Computed values

- Pm-3n W(100) on P63mc ZnO(10-10): r²SCAN+rVV10 (remark: this method failed a lab check: work of separation) interface separation energy 2.90 J/m^2
- I41/amd TiO2(112) on P4/nmm BiOCl(001): r²SCAN+rVV10 interface separation energy 0.526 J/m^2, d_min (film–substrate) 2.71 Å, interface dipole (ID) 0.203 eV
- TiN(001)/spinel-structured MgAl₂O₄(001) interface: r²SCAN+rVV10 interfacial spacing d 2.08 Å
- bilayer Cu2WS4: r²SCAN+rVV10 k_n 53.9 GPa/nm, shear-mode force constant per unit area 24.4 GPa/nm, spacing between the closest atomic planes of the two layers 2.50 Å
- MAX-phase Ti₂AlN(0001) on top of cubic ZnS(110): r²SCAN+rVV10 with HSE06 band edges (remark: this method failed a lab check: a barrier's change between two metals on one substrate) n-type Schottky barrier 0.663 eV, p-type Schottky barrier 2.74 eV
- β′-NbRu(101) covered by cubic HfN(100): r²SCAN+rVV10 interface separation energy 2.99 J/m^2, d_min (film–substrate) 2.25 Å, work function difference (HfN minus NbRu) -2.33 eV
- orthorhombic ZnGeN₂(010) grown on cubic HfO₂(110): r²SCAN+rVV10 with HSE06 band edges VBM of ZnGeN₂ relative to HfO₂ 1.63 eV, CBM of ZnGeN₂ relative to HfO₂ -0.538 eV
- hexagonal CdS(112̄0) covered by cubic Ta₃Al₂C(100): r²SCAN+rVV10 d_min (film–substrate) 2.39 Å, interface dipole (ID) -0.563 eV